Computed values

Crystal; Symmetry; Method; Theoretical direct band gap [eV]
SrV2O6; C2/m; DFT-HSE06; 4.170